Simulation summary

We ran optB88-vdW//rev-vdW-DF2 on the reaction CCHC(C)CH(C)O* → CCHC(C)CHO* + C* on Ru(10-11) (remark: the same calculation in rev-vdW-DF2 missed its lab check) and found that its activation energy from the adsorbed reactant is 0.47 eV.